DFT results

MnCo<sub>6</sub> (C2/m)
functional: DFT (PBEsol)
remark: doubtful
density: 9.422 g/cm³
mean distance to the nearest neighbour: 2.431 Å
lattice constant a: 10.68 Å
lattice constant b: 2.434 Å
lattice constant c: 5.984 Å
β of the conventional cell: 112.2 °